Computed values

Formula	Case	Theory	Remark	Hf 4f7/2 binding energy shift relative to the substrate peak [eV]	Hf 4f7/2 CLS in the initial-state approximation, relative to the substrate peak [eV]	Final-state relaxation term in BE(Hf 4f7/2) − BE(substrate Hf 4f7/2) [eV]
hydroxylated (-111) face of monoclinic-phase HfO2 bearing 2.3 terminal and 2.3 bridging OH groups per square nanometer	surface Hf atom (bonded to 6 O, and to Cl of the adsorbate; 1.9 Å below the adsorbate-free surface's top heavy atom; one of 2 alike) beside intact adsorbed TiCl4, 0.76 nm⁻² coverage	r2SCAN ΔSCF on r2SCAN+rVV10 geometries	its lab check passed, but had no case like this; a bond of the surface opens; less sure for a transition metal in a compound	0.01	-0.01	0.02